Simulation summary

Compound & Space group & Theory & Remark & Mean electron mass [electron masses] \\
\hline
KZnAuSe2 & Cmme & r2SCAN+D3(BJ) & - & 0.37 \\
HgZn4Te5 & P3m1 & r2SCAN+rVV10 & - & 0.09 \\
B7PSb6 & I-4m2 & DFT-HSE06 & - & 0.38 \\
NaZnP & P6$_3$/mmc & DFT-r2SCAN & - & 0.16 \\
Na$_2$LaBiSeS$_3$ & Pm & DFT-PBEsol & doubtful & 0.38 \\
YAgSSe & R-3m & DFT-HSE06 & - & 0.32 \\
Mg4BeSe2Te3 & Imm2 & HSEsol & - & 0.22 \\
In$_2$Al$_2$PSb$_2$As & C2 & DFT-PBEsol & - & 0.07 \\
LaAlTa$_2$O$_8$ & P2/m & DFT-r2SCAN & doubtful & 1.03 \\
MgZrIrIn & F-43m & DFT-r2SCAN & - & 1.06 \\
Sc2CS & I-42d & DFT (LDA) & doubtful & 0.36 \\
InAl$_4$P$_3$Sb$_2$ & R3m & AM05 & doubtful & 0.14 \\
CsTlSe & C2/m & rMS-RPBEl & - & 0.70 \\
NaLiAu$_2$Pb$_2$Te$_4$ & P2 & optB86b-vdW & - & 0.28 \\
YSbO$_2$F$_2$ & P-4m2 & DFT-r2SCAN & - & 0.47 \\
CdSbO2Cl & P21/m & PBEsol+D3(BJ) & - & 0.76 \\
Pb$_2$AlNbO$_6$ & I4/m & DFT-r2SCAN & doubtful & 0.67 \\
SnZrPb$_2$O$_7$ & C2 & DFT-r2SCAN & - & 1.13 \\
KLiBeTe$_2$ & P3m1 & DFT-r2SCAN & - & 0.22 \\
Fr$_4$ClBr$_3$ & Pm-3m & r2SCAN+SOC & - & 0.35 \\
PbSc2HfO6 & R3 & DFT-r2SCAN & - & 1.09 \\
Sr$_2$ZnO$_2$Br$_2$ & C2/m & DFT-PBEsol & - & 0.35 \\
Rb$_5$NaSOTe & P4mm & DFT-r2SCAN & - & 0.43 \\
CsKBr$_2$ & R-3m & TASK & - & 0.44 \\
TlSnBr$_3$ & R-3 & MVS & doubtful & 0.77 \\
Mg$_2$V$_2$I$_3$Br$_5$ & Cm & r2SCAN+D3(BJ) & not the ground state; doubtful & 1.50 \\
Cd$_4$STe$_3$ & Pmn2$_1$ & DFT-r2SCAN & - & 0.11 \\
MgHg$_2$Zn$_2$S$_5$ & R3m & DFT-r2SCAN & - & 0.15 \\
triclinic Br$_3$CdCl$_3$RbSb & No. 1 & OFR2 & - & 1.01 \\
Ba2Ca2SiGeSe8 & Pm & DFT-r2SCAN & - & 0.76 \\
MgSnS$_2$ & P6$_3$mc & TASK & - & 0.50 \\
LiOsF$_6$ & P312 & DFT-r2SCAN & doubtful & 7.47 \\